DFT results

MACE-MPA-0 (machine-learned potential) gives MgGeZn2O4 (I-42m) a mean atomic volume of 13.4 Å³/atom.
PET-OMat-S (machine-learned potential) predicts that Ti3Ru (Immm) has a mean atomic volume of 15.8 Å³/atom.